Computed values

Task: estimate the RPBE on rescaled r²SCAN geometries result for diffusion of interstitial F in Ti2AlC (space group P63/mmc, hexagonal) (remark: not checked against measurements).
Answer: migration barrier for diffusion within the (001) plane (without zero-point energy) 0.86 eV and migration barrier for diffusion within the (001) plane (with zero-point energy from r2SCAN) 0.86 eV

Task: estimate the PBEsol on rescaled r²SCAN geometries result for diffusion of interstitial O in MoP (space group P-6m2, hexagonal) (remark: not checked against measurements).
Answer: migration barrier for diffusion within the (001) plane (without zero-point energy) 2.25 eV and migration barrier for diffusion within the (001) plane (with zero-point energy from r2SCAN) 2.23 eV

Task: estimate the r2SCAN result for diffusion of interstitial F in MoSi2 (space group I4/mmm, tetragonal) (remark: not checked against measurements).
Answer: migration barrier for diffusion within the (001) plane (without zero-point energy) 0.56 eV and migration barrier for diffusion within the (001) plane (with zero-point energy) 0.54 eV

Task: estimate the RPBE on rescaled r²SCAN geometries result for O migration by the interstitial mechanism in VSi2 (space group P6222) (remark: not checked against measurements; a lower path may have been missed; by separate channels that join only at a higher energy).
Answer: migration barrier for diffusion within the (001) plane (without zero-point energy) 0.29 eV and migration barrier for diffusion within the (001) plane (with zero-point energy from r2SCAN) 0.26 eV